DFT results

At the RPBE on r2SCAN geometries level, vacancy-assisted Sc migration in ZrN (zirconium mononitride) (Fm-3m, #225) (at a Zr lattice site with a paired Zr vacancy, rich limits bounded by the pure elements or by spontaneously forming vacancies, no competing compounds included) (remark: the same calculation in r2SCAN missed its lab check; diffusion in real samples may be far faster) shows an E_a for diffusion, equilibrium c_v, Zr-rich of 6.10 eV and an E_a for diffusion, equilibrium c_v, N-rich of 4.13 eV. According to PBEsol on r2SCAN geometries, vacancy-assisted Mn migration in Al3Ru2 (I4/mmm, #139) (at an Al lattice site with a paired Al vacancy, rich limits bounded by the pure elements or by spontaneously forming vacancies, no competing compounds included) (remark: the same calculation in r2SCAN missed its lab check; an upper bound; diffusion in real samples may be far faster) has an E_a for diffusion, equilibrium c_v, Ru-rich of 2.87 eV and an E_a for diffusion, equilibrium c_v, Al-rich of 3.99 eV. At the RPBE on r2SCAN geometries level, vacancy-assisted La migration in TiRu (Pm-3m, #221) (La_Ru + V_Ru start, lowest-energy pair with La on the Ti site, rich limits from the elemental phases or spontaneous vacancy formation, competing phases ignored) (remark: the same calculation in r2SCAN missed its lab check; a structure wasn't relaxed in its final electronic state; may not be converged with the cell's size; an upper bound; diffusion in real samples may be far faster) shows an E_a for diffusion, equilibrium c_v, Ru-rich of 5.42 eV and an E_a for diffusion, equilibrium c_v, Ti-rich of 3.94 eV. According to RPBE on r2SCAN geometries, vacancy-assisted Ni migration in W (tungsten) (Pm-3n, #223) (replacing tungsten, with a tungsten-site vacancy as its partner) (remark: the same calculation in r2SCAN missed its lab check on differences between solutes) has an intrinsic diffusion activation energy (equilibrium vacancies) of 6.15 eV and a Q at fixed vacancy concentration of 2.68 eV. According to PBEsol on r2SCAN geometries, vacancy-assisted Re migration in NbN (niobium mononitride) (P-6m2, #187) (at a Nb lattice site with a paired Nb vacancy, rich limits bounded by the pure elements or by spontaneously forming vacancies, no competing compounds included) (remark: the same calculation in r2SCAN missed its lab check; diffusion in real samples may be far faster) has an E_a for diffusion, equilibrium c_v, Nb-rich of 6.73 eV and an E_a for diffusion, equilibrium c_v, N-rich of 4.07 eV. At the optB86b-vdW on r2SCAN geometries level, vacancy-assisted Ga migration in Os (osmium) (P6_3/mmc, #194) (replacing osmium, with an osmium-site vacancy as its partner) (remark: the same calculation in r2SCAN missed its lab check on differences between solutes) shows an intrinsic diffusion activation energy (equilibrium vacancies) of 5.73 eV and a Q at fixed vacancy concentration of 2.42 eV. At the r2SCAN level, vacancy-assisted La migration in MoSi2 (molybdenum disilicide) (I4/mmm, #139) (at a Si lattice site with a paired Si vacancy, rich limits bounded by the pure elements or by spontaneously forming vacancies, no competing compounds included) (remark: this method missed its lab check; may not be converged with the cell's size; diffusion in real samples may be far faster) shows an E_a for diffusion, equilibrium c_v, Mo-rich of 1.20 eV and an E_a for diffusion, equilibrium c_v, Si-rich of 1.90 eV.